crystal	symmetry	case	method	result
trigonal SrMn2F6	P-31m, #162	(10-11) slab, t_film = 10.5 Å	optB88-vdW	magnetic moment 1.1 μ_B/atom
orthorhombic Ca2Pd2Si	Fdd2, #43	Ta-for-Ca substitution (Ta_Ca), 1 of 12 replaced	GGA-PBEsol	N(E) within ~0.4 eV of E_F 0.524 states/eV per atom